Calculated properties

bare Cu(111), MoCl5 adsorbed on a full inhibitor layer of butanethiol (bound by BuSH → C4H9S* + ½ H2; 6.1 per nm²), 1.48 nm² cell, gas at 10 Pa; transition-state theory on optB88-vdW//r2SCAN+rVV10 (remark: not checked against measurements; the adsorbed precursor is ionized, so this holds only at about one per cell; with estimated vibrations); log10 θ$_{eq}$ of the intact molecule at 400 °C, neglecting reactions: -4.4
two-atom system of uncharged Pd and Xe in free space, most stable electronic state found within the spin-unrestricted approach; scalar-relativistic r2SCAN; expectation value of S² at a separation of 0.35 Å: 0.00; expectation value of S² at a separation of 0.4 Å: 0.00; expectation value of S² at a separation of 0.45 Å: 0.00; expectation value of S² at a separation of 0.5 Å: 2.00; expectation value of S² at a separation of 0.6 Å: 2.00; expectation value of S² at a separation of 0.7 Å: 1.01